DFT results

crystal & symmetry & system & theory & calculated widest gap in the density of states around E$_{F}$ [eV] & calculated gap between the highest occupied and lowest unoccupied levels [eV] \\
\hline
monoclinic Bi$_{2}$MnNiO$_{6}$ & P2$_{1}$/c, no. 14 & Sb$_\text{Bi}$, substitution level 1/8 & GGA-PBEsol & 0.320 & 0.320 \\